First-principles data

Task: estimate the TM result for a neutral missing Se atom (site 9 of 9) in triclinic Hf₄TaSSe₉ (space group P1) (30-atom cell).
Answer: density of states N(E) averaged over approximately EF ± 0.4 eV 0.263 states/eV per atom

Task: estimate the r²SCAN result for a neutral missing Mo atom (site 1 of 3) in tetragonal Ta₃Mo₃C₄ (space group P4mm) (40-atom cell).
Answer: density of states N(E) averaged over approximately EF ± 0.4 eV 0.478 states/eV per atom

Task: estimate the HSEsol result for a (110) surface slab of Ir₂CoGe₄ (about 10 Å thick (on the ordered crystal's own axes), with Al for the outermost Ge).
Answer: theoretical band gap 0.00 eV

Q: What does PBEsol give for InGa4P2Sb3 (space group R3m)?
A: The lowest zone-center optical phonon frequency (negative if imaginary) is 32.83 cm^-1.

Task: estimate the HSEsol result for an Al-on-Ge substitution in orthorhombic TiMoSiGe (space group Pmm2) (1 in 8).
Answer: density of states N(E) averaged over approximately EF ± 0.4 eV 0.409 states/eV per atom

Q: What does HSEsol give for the orthorhombic Gd₂ZrO₅ (001) surface (space group Cmcm) (5.4 Å film)?
A: The maximum local spin moment is 6.866 μ_B.

Task: estimate the LDA result for a vanadium-on-Ti substitution in L21 TiCu₂Al (25% V).
Answer: density of states N(E) averaged over approximately EF ± 0.4 eV 0.602 states/eV per atom, DOS spin polarization near EF 10.98 % and maximum local spin moment 0.446 μ_B

Q: What does PBEsol give for orthorhombic MnFePtNi₉ (space group Amm2)?
A: The enthalpy of formation is -0.06 eV per atom.

Q: What does SevenNet-l3i5 (machine-learned potential) give for tetragonal HfAgGe₂ (space group P4/nmm)?
A: The average volume per atom is 18.4 Å3/atom.

Task: estimate the r²SCAN result for a two-dimensional (2D) nanosheet of monoclinic ordered PtSe₁.₅Te₀.₅ (space group P2₁/m) (2 layers).
Answer: electron work function 4.95 eV

Task: estimate the PBEsol result for an O-on-F substitution (2-fold site) in tetragonal AgBF₅ (space group P4/n) (10% O).
Answer: density of states N(E) averaged over approximately EF ± 0.4 eV 0.267 states/eV per atom

Task: estimate the vdW-DF2 result for a P-on-Sb substitution in orthorhombic In₃AlAs₃Sb (space group Pmm2) (1 in 4).
Answer: theoretical E_LUMO − E_HOMO 0.018 eV

Task: estimate the HSE03 result for the tetragonal Sc₄ZrRh₅ (101) surface (space group P4/mmm) (12.4 Å film).
Answer: density of states N(E) averaged over approximately EF ± 0.2 eV 0.528 states/eV per atom

Task: estimate the LDA result for Pb substituting for Ga (site 1 of 3) in GaAlAs2 (space group P3m1) (1 in 12) (remark: doubtful: it includes the strain energy of another functional's geometry).
Answer: substitution energy 1.63 eV

Task: estimate the r²SCAN result for orthorhombic TaCuZn₂ (space group Cmmm).
Answer: lattice parameter a 3.979 Å, b 3.985 Å, unit-cell edge length c 7.111 Å, ρ 11.05 g/cm3, mean nearest-neighbour (NN) spacing 2.601 Å and mean interatomic distance between copper and its 12 nearest neighbouring atoms 2.626 Å

Task: estimate the r²SCAN result for tetragonal B₂PAs (space group I4̄2d).
Answer: average volume per atom 12.6 Å3/atom

Q: What does PBEsol give for a Re-on-Ga substitution in GaN (2.78% Re) (remark: doubtful)?
A: The M_tot per cell is 0.111 μ_B and the maximum local spin moment is 0.055 μ_B.

Task: estimate the rVV10 result for an I-on-Te substitution (next to 1 As and 2 Sb) in orthorhombic SbAsTe₃ (space group Pnma) (1 in 24) (remark: doubtful).
Answer: substitution energy -0.41 eV

Q: What does r²SCAN give for a neutral missing Ti atom (site 2 of 2) in orthorhombic Ti₃Ir₂NiInAl₂ (space group Amm2) (27-atom cell)?
A: The density of states N(E) averaged over approximately EF ± 0.4 eV is 0.544 states/eV per atom.

Q: What does MS-PBEl give for the cubic HfPdAgAl (110) surface (space group F4̄3m) (6.8 Å film) (remark: doubtful)?
A: The density of states N(E) averaged over approximately EF ± 0.2 eV is 0.682 states/eV per atom.

Q: What does r²SCAN give for tetragonal WMnNi₂ (space group I4/mmm)?
A: The density of states N(E) averaged over approximately EF ± 0.2 eV is 0.558 states/eV per atom, the mean magnitude of the group velocity on the Fermi surface is 3.740 10⁵ m/s, the DOS spin polarization near EF is -27.58 % and the maximum local spin moment is 2.628 μ_B.

Q: What does PBEsol give for trigonal Ti₂W (space group P3̄m1)?
A: The density of states N(E) averaged over approximately EF ± 0.4 eV is 1.368 states/eV per atom.

Task: estimate the PBEsol result for Fe substituting for W in WTi2VC4 (space group R-3m) (1 in 4).
Answer: density of states N(E) averaged over approximately EF ± 0.4 eV 0.379 states/eV per atom

Q: What does r²SCAN give for an As-on-P substitution in paraelectric SnPS₃ (1 in 8) (remark: doubtful: the cells may differ in a second way, such as a distortion that only some of them made, so their differences needn't come from the stated change)?
A: The lattice parameter a is 6.629 Å, the b is 7.614 Å, the unit-cell edge length c is 11.87 Å and the ΔV_atom/V_atom is 3.428 %.

Task: estimate the EAM (force field) result for the (100) surface of Ni3Al (space group Pmmn) (6.1 Å film).
Answer: E_surf 1.49 J m-2

Q: What does optB88-vdW give for the trigonal MnIr₃Al₂ (101̄0) surface (space group P3̄m1) (14.7 Å film)?
A: The density of states N(E) averaged over approximately EF ± 0.2 eV is 0.521 states/eV per atom, the DOS spin polarization near EF is 29.81 % and the maximum local spin moment is 3.413 μ_B.

Q: What does HSE06 give for the orthorhombic GdRu₂B₂ (001) surface (space group Fddd) (4.9 Å film)?
A: The density of states N(E) averaged over approximately EF ± 0.2 eV is 0.313 states/eV per atom, the DOS spin polarization near EF is 4.63 % and the maximum local spin moment is 7.046 μ_B.

Task: estimate the r²SCAN result for a Fe-on-Al substitution in AlSb (1 in 27).
Answer: M_tot per cell 5 μ_B and maximum local spin moment 3.632 μ_B

Task: estimate the PBEsol result for a neutral missing Si atom (5-fold site) in tetragonal EuRhSi₃ (space group I4mm) (25-atom cell).
Answer: average displacement of first-nearest-neighbor atoms away from the defect site 0.079 Å and maximum host-atom displacement Δr_max 0.129 Å

Task: estimate the rVV10 result for a neutral missing Cl atom (site 2 of 8) in orthorhombic W₆PCl₁₇ (space group Imm2) (24-atom cell) (remark: doubtful: the cell isn't fully relaxed).
Answer: M_tot per cell 1.007 μ_B and maximum local spin moment 0.247 μ_B

Task: estimate the PBEsol result for monoclinic PtNiSb₄ (space group P2/m).
Answer: density of states N(E) averaged over approximately EF ± 0.4 eV 0.363 states/eV per atom

Task: estimate the PET-MAD-S 1.6 (machine-learned potential) result for a Sn-on-Nb substitution (site 2 of 2) in hexagonal Ta₂Nb₃VN₆ (space group P6̄m2) (1 in 12).
Answer: substitution energy 5.04 eV